EAM (force field) gives Fe3PtNi4 (space group R-3m) (ε_biax = +1.5% in the (0001) plane) a volume of 12 Å³/atom.
r2SCAN+rVV10 predicts that MoReSe3Te (space group P3m1) (at 6 GPa) has a DOS near E_F (about ±0.2 eV) of 0.378 states/eV per atom, an electron spin polarization in an energy window around E_F of 60.16 % and a maximum spin magnetic moment on a single atom of 0.854 Bohr magnetons.
PBE predicts that Zn3Ga2O6 (space group R3m) (+1.5% shear strain between [11-20] and [1-100]) has a CBM effective mass of 0.17 m₀.
rev-vdW-DF2 gives ordered W0.5Mo0.5S1.5Se0.5 (space group P3m1) (ε_biax = -1% in the (0001) plane) a CBM effective mass of 0.53 m₀.